DFT results

When a Si atom (bonded to 4 C at 1.88 to 1.91 Å; 3.7 Å from the defect's centre; 1.9 Å into the 4H-SiC from the interface) at interstitial H (charge -1; 5.5 Å into the 4H-SiC from the interface) in a stack of SiO<sub>2</sub>/4H-SiC(1-100) interface is calculated with HSE06 (remark: one small model of the interface), the ground-state IAO charge of Si is 1.06 e.